Q: What does LAK give for TiBiSc2O6 [R3] (on the lattice of TiBiFe2O6)?
A: The magnetization M is 0.10 Bohr magnetons per atom.